HSE06-D3(BJ)//r²SCAN+rVV10 gives the etch step (*Si)2(*SiH)Si(NH2) + HF(g) → (*Si)(*SiH)SiF(NH2) + *SiH (HF breaking the Si-Si back bond) on Si(100)-(2×1) surface with one NH2 and one H per dimer (all NH2 on the same side of the dimer row) (1.18 nm² supercell) (remark: its k-points omit Γ, so the gap may be too wide; the product has a lower form) a calculated bandgap of the thin slab with surface states in the adsorbed-product configuration of 2.11 eV.
HSE06-D3(BJ)//r²SCAN+rVV10 gives the etch step (*O)3Si(CH3) + HF(g) + NH3(g) → (*O)3SiF + CH4(g) + NH3(g) (HF replacing CH3, with NH3 as the proton's relay) on a-SiO2 surface at a coverage of 4.1 Si-CH3 nm⁻² (at the silicon atom originally bound to oxygen at 1.61, 1.64 and 1.66 Å and to carbon at 1.84 Å, with the 1.84 Å bond being cleaved, 1.45 nm² slab model) (remark: one patch of a glass that a learned potential made; one site of one small amorphous model; the saddle covers only a later part of the step) a calculated HOMO–LUMO gap of the thin slab at the transition state, including surface states of 5.37 eV.
HSE06-D3(BJ)//r²SCAN+rVV10 predicts that the etch step (*N)2SiF2 + CF4(g) → (*N)SiF3 + *N(CF3) (CF4 breaking the Si-N back bond; once the site has reacted with 1 HF) on amorphous Si3N4 with 4.3 F and 4.3 NH per nm² (at the Si that starts bonded to F at 1.58, F at 1.58, N at 1.72 and N at 1.74 Å, whose 1.72 Å bond breaks, 1.16 nm² cell) (remark: one patch of a glass that a learned potential made; one site of one small amorphous model; the surface is metastable, as it has a lower form) has a calculated Eg of the thin slab before reaction, surface states included of 5.04 eV, a vacuum-aligned HOMO level of the starting slab of -6.97 eV, a slab conduction band minimum (CBM) including surface states, relative to vacuum, before reaction of -1.93 eV and a calculated HOMO–LUMO gap of the thin slab at the transition state, including surface states of 1.91 eV.